First-principles data

formula	case	functional	remark	core-level N 1s binding energy (from the vacuum level of the adsorbate-free surface, calibrated to one measured line) [eV]	core-level N 1s binding-energy shift (relative to the substrate's own line) [eV]
bare β-Si3N4(0001)	N atom (bonded to 2 C and Ta, and to Si of the surface; N-C 1.49 to 1.50 Å, N-Ta 2.25 Å, N-surface Si 1.87 Å) of intact adsorbed Ta(NMe2)5, coverage 0.67 per nm²	PBEsol ΔSCF on r²SCAN+rVV10 geometries	its lab check passed, but had no case like this; the surface is metastable, as it has a lower form; at best metastable, as a reacted form is lower	405.48	2.67